Relaxed structures from a DFT study of a recoiling N atom in GaN (P63mc); wurtzite structure, bonded to 4 Ga, 192-atom cell at 0 K, 40° from pointing at a bonded neighbour, on a line that passes 1.2 Å from the Ga atom 1.5 Å ahead

They can include metastable forms, forms that only their symmetry keeps from distorting, and reference structures, such as a clean host or a free molecule. Many lattices were held, and may come from another functional. Learned potentials proposed many of the starting structures, and made any amorphous part.

A supercell after a recoil (96 Ga and 96 N atoms), relaxed in r2SCAN:
192
Lattice="4.7818 8.2823 -10.3832 -4.7818 -8.2823 -10.3832 -4.7818 13.8038 0" pbc="T T T"
N -0.041 1.77 -18.82
N -1.608 4.521 -18.798
N -3.253 7.314 -18.801
N -4.834 10.065 -18.823
N -3.24 12.812 -18.814
Ga -1.658 0.847 -18.175
Ga -0.039 3.592 -18.174
Ga -1.627 6.397 -18.239
Ga -3.24 9.15 -18.176
Ga -4.838 11.898 -18.171
Ga -3.235 14.644 -18.172
N -1.64 6.39 -16.265
N -0.046 9.133 -16.261
N -1.649 0.85 -16.223
N -3.229 3.644 -16.238
N -0.034 3.613 -16.235
N -4.834 6.393 -16.228
N -6.425 9.145 -16.232
N -3.236 9.153 -16.222
N -4.843 11.905 -16.214
N -1.638 11.904 -16.227
N -3.235 14.656 -16.224
Ga -1.676 -0.995 -15.567
Ga -3.24 1.797 -15.598
Ga -0.051 1.758 -15.581
Ga 1.544 4.544 -15.584
Ga -4.827 4.555 -15.594
Ga -1.64 4.559 -15.608
Ga -3.234 7.305 -15.604
Ga -0.058 7.299 -15.61
Ga -4.835 10.061 -15.58
Ga -1.629 10.06 -15.595
Ga -3.236 12.811 -15.583
Ga -1.643 15.585 -15.593
N -3.174 1.909 -13.653
N -1.61 4.583 -13.653
N -0.043 7.303 -13.654
N -3.198 -3.845 -13.642
N -1.657 -1.006 -13.604
N -0.06 1.767 -13.632
N 1.545 4.542 -13.638
N -4.827 4.564 -13.636
N -6.419 7.272 -13.632
N -3.23 7.311 -13.642
N 1.526 10.027 -13.646
N -4.835 10.057 -13.619
N -1.642 10.064 -13.637
N -3.237 12.821 -13.631
N -0.055 12.826 -13.636
N -1.652 15.591 -13.64
Ga -1.685 0.856 -13
Ga -4.842 1.138 -13.031
Ga -0.05 3.614 -13.006
Ga -6.455 3.709 -12.983
Ga -3.205 3.696 -12.995
Ga -4.818 6.387 -12.998
Ga -1.633 6.403 -13
Ga 1.538 6.382 -12.995
Ga -6.404 9.089 -12.99
Ga -3.235 9.146 -12.998
Ga -0.06 9.129 -12.997
Ga -4.819 11.903 -12.982
Ga -1.641 11.906 -12.998
Ga 1.51 11.852 -13
Ga -3.24 14.663 -12.994
Ga -0.061 14.672 -12.993
Ga -1.641 17.43 -12.992
Ga -3.095 -2.082 -12.861
N -4.814 -1.418 -12.902
N -4.833 0.923 -11.084
N -0.054 3.62 -11.05
N -4.825 -4.668 -11
N -1.65 0.847 -11.039
N -6.428 3.642 -11.027
N -3.23 3.638 -11.039
N -8.022 6.374 -11.028
N -4.825 6.379 -11.039
N -1.645 6.388 -11.044
N 1.54 6.379 -11.041
N -6.416 9.105 -11.009
N -3.241 9.142 -11.043
N -0.055 9.132 -11.042
N 3.139 9.128 -11.045
N -4.808 11.896 -11.027
N -1.636 11.906 -11.045
N 1.53 11.874 -11.042
N -3.246 14.662 -11.039
N -0.082 14.668 -11.039
N -1.647 17.428 -11.039
N -0.052 20.181 -11.039
N -6.555 -1.974 -10.926
N -3.13 -2.007 -10.875
Ga -4.844 -1.014 -10.718
Ga -4.834 -6.526 -10.396
Ga -1.602 -0.98 -10.367
Ga -6.423 1.787 -10.4
Ga -3.236 1.787 -10.41
Ga -0.055 1.782 -10.412
Ga -8.023 4.531 -10.386
Ga -4.823 4.545 -10.396
Ga -1.64 4.548 -10.404
Ga 1.538 4.537 -10.405
Ga -6.419 7.267 -10.391
Ga -3.238 7.304 -10.403
Ga -0.053 7.296 -10.397
Ga 3.138 7.291 -10.397
Ga 1.545 10.045 -10.408
Ga -4.829 10.058 -10.396
Ga -1.647 10.068 -10.418
Ga -3.222 12.821 -10.396
Ga -0.044 12.829 -10.407
Ga 3.112 12.78 -10.358
Ga -1.658 15.589 -10.399
Ga 1.495 15.593 -10.365
Ga -0.05 18.342 -10.395
Ga -3.216 -3.811 -10.314
N -4.83 -0.994 -8.553
N -3.233 1.78 -8.452
N -0.049 1.781 -8.451
N -1.642 4.54 -8.453
N 1.541 4.54 -8.452
N -1.673 10.083 -8.47
N 1.558 10.07 -8.463
N -1.624 -0.981 -8.414
N -6.425 1.778 -8.445
N -4.832 4.55 -8.438
N -6.439 7.303 -8.434
N -3.246 7.311 -8.45
N -0.054 7.314 -8.446
N 3.14 7.3 -8.445
N -4.864 10.066 -8.438
N -3.234 12.827 -8.441
N -0.032 12.827 -8.449
N -1.647 15.588 -8.443
Ga -4.829 0.837 -7.85
Ga -0.063 9.183 -7.855
Ga -3.26 -1.816 -7.835
Ga -1.636 0.88 -7.795
Ga -6.417 3.616 -7.798
Ga -3.234 3.621 -7.807
Ga -0.049 3.622 -7.806
Ga -4.823 6.387 -7.79
Ga -1.651 6.38 -7.819
Ga 1.541 6.379 -7.812
Ga -6.448 9.142 -7.805
Ga -3.242 9.144 -7.798
Ga -4.815 11.904 -7.782
Ga -1.632 11.916 -7.805
Ga 1.552 11.9 -7.795
Ga -3.235 14.669 -7.803
Ga -0.053 14.667 -7.795
Ga -1.645 17.43 -7.802
N -3.237 -1.911 -5.886
N -3.242 3.617 -5.855
N -0.054 3.623 -5.851
N -1.649 6.372 -5.877
N 1.538 6.369 -5.867
N -6.435 9.153 -5.861
N -0.053 9.241 -5.942
N -1.645 11.933 -5.857
N -1.64 0.86 -5.843
N -4.822 6.398 -5.838
N -3.234 9.147 -5.845
N -4.821 11.902 -5.837
N -3.243 14.678 -5.848
Ga -0.055 7.385 -5.339
Ga -1.633 -0.982 -5.213
Ga -3.241 1.774 -5.219
Ga -0.048 1.794 -5.201
Ga -1.647 4.545 -5.214
Ga 1.539 4.539 -5.21
Ga -4.825 4.553 -5.211
Ga -3.204 7.308 -5.186
Ga -4.822 10.063 -5.199
Ga -1.639 10.088 -5.209
Ga -3.23 12.841 -5.202
Ga -1.645 15.59 -5.209
N -0.086 7.849 -3.576
N -1.651 -0.993 -3.26
N -1.689 4.45 -3.263
N -1.72 10.208 -3.264
N -3.272 12.867 -3.25
N -0.066 1.783 -3.242
N -3.23 7.291 -3.231
N -4.832 10.054 -3.249
Ga -1.653 0.848 -2.619
Ga -0.055 3.624 -2.606
Ga -3.21 9.149 -2.607
Ga -4.835 11.898 -2.613
Ga -3.255 14.684 -2.603
Ga -1.773 6.226 -2.5
N -3.238 9.144 -0.65
